Computed values

- GeBi₃O₇ (C222₁): MVS computed band gap 0.00 eV
- Zn₂Sn₂P₃Sb (C2), Bi substitutional on Sb, site fraction 1/4: r2SCAN lattice constant a 13.02 Å, lattice constant b 5.822 Å, lattice constant c 5.841 Å, mean distance from the doped site to its 4 nearest neighbours 2.754 Å, change in volume per atom 0.538 %
- KNa₂NiO₂ (potassium sodium nickel oxide) (I4/mmm), neutral K vacancy, simulation box of 30 atoms: r2SCAN (remark: doubtful: the average over energy may be far from the value at the Fermi level itself, and can even change the other way) density of states within about 0.4 eV of the Fermi level 0.280 states/eV per atom, spin polarisation near the Fermi level -98.79 %
- BiBr (bismuth bromide) (P1̄), Sn substitutional on Bi (site 3 of 4), site fraction 1/16: r2SCAN+D3(BJ) substitution energy 0.88 eV